Computed values

| compound | space group | theory | DOS at the Fermi level [per eV per atom] |
|---|---|---|---|
| V3Cr | R-3m | r²SCAN | 0.81 |
| rhombohedral CsAmS2 | R-3m | r2SCAN+rVV10 | 0.58 |
| cubic FeCoNiZn | F-43m | r²SCAN | 0.19 |
| Ba7Pd4Au | Cm | r²SCAN | 0.53 |
| tetragonal Y2TiGe2 | P4/mbm | r²SCAN | 0.44 |
| orthorhombic Ho3NiGe2 | Pnma | r²SCAN | 0.44 |
| tetragonal LaPt2AlSi | P4/nmm | r²SCAN | 0.60 |
| VMoRuPt | Pmmm | r²SCAN | 0.73 |